Calculated properties

## La6SnP2Te3 in C2/m
r²SCAN+rVV10 results
mean La Bader volume: 24.0 Å^3
mean Sn Bader volume: 42.2 Å^3
mean P Bader volume: 34.4 Å^3
mean Te Bader volume: 42.9 Å^3

## AgCu2PdF8 in C2/m
r²SCAN+U results
plasma energy ħω_p: 0.92 eV
rms Fermi velocity ⟨v_F²⟩^(1/2): 1.27 ×10⁵ m/s
ρ_0 × λ: 78.8 ×10⁻¹⁶ Ω m²
minimum plasma energy ħω_p: 0.20 eV
largest intraband plasma frequency: 1.46 eV
ρλ along the most favorable axis: 33.7 ×10⁻¹⁶ Ω m²

## Au4SnSb2 in C2/c, 121Sb Mössbauer resonance
r2SCAN meta-GGA results
Sb isomer shift relative to InSb: -2.45 mm/s
signed quadrupole coupling constant (QCC) of Sb: 2.95 mm/s
electric field gradient (EFG) V_zz at antimony nuclei: -6.72 ×10²¹ V/m²
asymmetry parameter η of the Sb EFG tensor: 0.31

## Ce4UO10 in I4/m
r²SCAN+U results
volume: 13.5 Å3/atom

## K5AgO2Te in P4/mmm
r²SCAN+rVV10 shifted to the HSE06 gap results
n(E ⊥ c) at 589 nm: 1.84
refractive index for 589 nm light polarised parallel to the c-axis: 1.97

## RbPtAtO6 in P312
r²SCAN shifted to the HSE06 gap results
calculated absorption edge offset above E_g: 0.21 eV
E_onset (direct absorption, α = 10/μm): 2.32 eV
absorption coefficient at 589 nm from direct transitions: 0.00 per μm
maximum theoretical PV efficiency for a 0.5-micrometer-thick absorber (direct absorption only): 14.0 %

## MgZn4Co6O16 in Cm
r²SCAN+U results
N_v at 300 K: 5.2e+20 per cm³
E(VB) − E(VB−1) in the spin channel of the valence-band maximum: 0.09 eV
energy distance to the opposite-spin VBM: 0.05 eV

## BaBiPuO6 in P-31c
r²SCAN+U results
E_hull: 116 meV/atom
volumetric mass density: 6.98 g cm⁻³

## NiP2O7 in P21
r²SCAN+U results
∂E_g/∂p: 51.8 meV/GPa
calculated slope of E_g versus the natural logarithm of volume: -4.29 eV
calculated dE_g^dir/d ln V: -4.36 eV
bulk modulus: 82.9 GPa

## KBeTiTe3 in P21/m
r²SCAN+rVV10 results
3p orbital population per K atom (occupied states): 6.0
barycentre of the filled part of the K 3p band referenced to the Fermi energy: -14.86 eV
3d orbital population per Ti atom (occupied states): 2.8
barycentre of the filled part of the Ti 3d band referenced to the Fermi energy: -1.91 eV
5s orbital population per Te atom (occupied states): 1.7
barycentre of the filled part of the Te 5s band referenced to the Fermi energy: -11.36 eV

## Cs2SrPbCl6 in Fm-3m
r²SCAN+rVV10 results
mean Cs Bader volume: 43.7 Å^3
mean Sr Bader volume: 17.7 Å^3
mean Pb Bader volume: 22.7 Å^3
mean Cl Bader volume: 37.5 Å^3

## Zr2Pd2GaSb in I-42d
HSE06 hybrid DFT results
calculated direct gap E_g^dir: 0.76 eV
calculated E_g (with SOC): 0.73 eV
calculated direct band gap with SOC: 0.73 eV

## LaAl3Si in I4mm
r2SCAN meta-GGA results
11 component of the elastic stiffness tensor in Voigt notation: 113 GPa
12 component of the elastic stiffness tensor in Voigt notation: 58.7 GPa
13 component of the elastic stiffness tensor in Voigt notation: 60.4 GPa
33 component of the elastic stiffness tensor in Voigt notation: 133 GPa
44 component of the elastic stiffness tensor in Voigt notation: 29.8 GPa
66 component of the elastic stiffness tensor in Voigt notation: 48.8 GPa

## Cs2Pb2Si2O7 in P-3m1
r2SCAN meta-GGA results
5p orbital population per Cs atom (occupied states): 5.9
DOS-weighted average of E − E_VBM over occupied Cs 5p states: -6.32 eV
6s orbital population per Pb atom (occupied states): 1.6
DOS-weighted average of E − E_VBM over occupied Pb 6s states: -5.24 eV
6p orbital population per Pb atom (occupied states): 1.2
DOS-weighted average of E − E_VBM over occupied Pb 6p states: -2.36 eV

## Gd3CoAlS7 in P63
r2SCAN meta-GGA results
bulk modulus: 65 GPa

## CoNiZnAl in P4mm
r2SCAN meta-GGA results
Co–Al nearest-neighbor distance: 2.45 Å
Ni–Al nearest-neighbor distance: 2.47 Å
Co–Zn nearest-neighbor distance: 2.48 Å